At the GGA-PBEsol level, V2In [I4/mmm] shows a density of states within about 0.2 eV of the Fermi level of 0.705 states/eV per atom and a mean Fermi velocity of 3.465 10⁵ m/s.

According to GGA-PBEsol, Ti substituting for Hf in HfTa3C2 [P-3m1] (1 in 6) has a density of states within about 0.4 eV of the Fermi level of 0.538 states/eV per atom.

At the r2SCAN+SOC level, the (100) surface of Pt$_{5}$Zn$_{2}$Al [Pbam] (5.4 Å film) (remark: doubtful: it includes the strain energy of another functional's geometry) shows a surface energy of 1.92 J/m².

According to r2SCAN meta-GGA, rock-salt SrS [Fm-3m] has a calculated smallest direct gap of 3.396 eV. Measurements on it find a smallest direct gap of 4.83 eV (NaCl structure, 2 K, at X).

At the r2SCAN meta-GGA level, Ba$_{4}$ZnAg$_{2}$Al [Pmm2] shows a volume of 36.4 Å³ per atom.

According to r2SCAN+D3(BJ)-ATM, Nb on the Ti site in TiVAl$_{2}$ [P4/mmm] (1 in 9) has a density of states within about 0.4 eV of the Fermi level of 0.673 states/eV per atom.

According to DFT-LDA, Lu on the In site in antiperovskite Sc$_{3}$InN [Pm$\bar{3}$m] (25% Lu) (remark: doubtful: the average over energy may be far from the value at the Fermi level itself, and can even change the other way) has a density of states within about 0.4 eV of the Fermi level of 0.801 states/eV per atom.

At the GGA-PBEsol level, lanthanum niobate [P2/c] shows a formation energy of -3.21 eV per atom.

According to r2SCAN meta-GGA, a neutral Ga-on-N antisite (next to 2 Al and 2 Ga) in GaAl2N3 [I-4m2] (54-atom cell) has a net spin moment of the cell of 2 μB.

At the r2SCAN meta-GGA level, Co26Pb [Fm-3m] shows a density of states within about 0.4 eV of the Fermi level of 0.760 states/eV per atom, a spin polarisation near the Fermi level of -67.77 % and a largest spin moment on one atom of 1.953 μB.

According to r2SCAN meta-GGA, a neutral H vacancy in a sheet of LiH$_{2}$N (48-atom cell) has a height between the outermost atoms of 3.698 Å, a mean outward shift of the defect site's first shell of neighbours of 0.058 Å and a largest shift of a host atom of 0.818 Å.

At the HSE06 hybrid DFT level, Pb on the Pt site in pyrite-type platinum pernitride (1 in 16) shows a calculated widest gap near the Fermi level of 2.072 eV and a calculated gap between filled and empty levels of 2.072 eV.

At the GGA-PBEsol level, the (010) surface of Ga$_{3}$Al$_{2}$N$_{2}$P$_{3}$ [Cm] (5.3 Å film) shows an electron affinity of 4.68 eV.

According to r2SCAN+SOC, W on the Hf site (14-fold site) in Hf$_{2}$NiCu$_{3}$Al$_{2}$ [P3m1] (1 in 8) (remark: doubtful: it includes the strain energy of another functional's geometry) has a substitution energy of 2.39 eV.

According to PET-MAD-S 1.6 (machine-learned potential), SrMg$_{4}$Ag$_{2}$ [P4$_{2}$/mnm] has a bulk modulus of 43 GPa.

According to MACE-MPA-0+D3(BJ) (machine-learned potential), InAlS3 [C2/m] has a volume of 22.6 Å³ per atom.

According to HSE06 hybrid DFT, Sn on the B site in cubic boron arsenide (1 in 27) has a calculated widest gap near the Fermi level of 1.690 eV and a calculated gap between filled and empty levels of 0.000 eV. Experiment gives undoped BAs (zincblende, F-43m) a band gap of 1.82 eV.

At the r2SCAN meta-GGA level, a slab model of the (0001) surface of CoCu$_{4}$ (about 10 Å thick ({111} on the underlying cubic axes), with Ag for the outermost Cu) shows a density of states within about 0.2 eV of the Fermi level of 0.382 states/eV per atom, a spin polarisation near the Fermi level of -28.56 % and a largest spin moment on one atom of 1.903 μB.

At the HSE06@PBE level, neutral interstitial O in hafnium germanate [C2/c] (24-atom cell) shows a calculated widest gap near the Fermi level of 6.186 eV and a calculated gap between filled and empty levels of 6.186 eV.

At the r2SCAN+rVV10 level, As on the Si site in Sc$_{3}$Si$_{2}$ [P4/mbm] (1 in 12) shows a substitution energy of -1.12 eV.

According to optPBE-vdW, Co$_{3}$Pd [P$\bar{6}$m2] has a magnetic moment of 1.31 μB per atom.

According to SOGGA, the (001) surface of Sc$_{8}$Ta [I4/mmm] (6.7 Å film) (remark: doubtful: it includes the strain energy of another functional's geometry) has a surface energy of 1.37 J/m².

At the SevenNet-0 (machine-learned potential) level, a neutral Ti vacancy in TiCu$_{5}$ [F$\bar{4}$3m] (24-atom cell, Cu-rich) shows a formation energy of 1.61 eV.

According to GGA-PBEsol, a slab model of the (110) surface of Hf$_{3}$Nb$_{2}$C$_{3}$N$_{2}$ (about 9 Å thick (on the ordered crystal's own axes), with Ge for the outermost C) has a work function of 4.51 eV.